Computed values

- bare Co(0001) slab, reaction [C5H7O2]* + Hf(NMe2)4 → NMe2* + [C5H7O2]Hf(NMe2)3* (Hf(NMe2)4 = tetrakis(dimethylamido)hafnium) at a full inhibitor layer of acetylacetone (enol) (bound by Hacac → C5H7O2* + ½ H2; 2.7 per nm²), lateral cell area: 1.47 nm²: r²SCAN+rVV10 (remark: not checked against measurements; a higher saddle may lie on the way; an unconfirmed saddle) transition-state energy (relative to the separated reactants) 2.09 eV, activation barrier (from the adsorbed state) 2.84 eV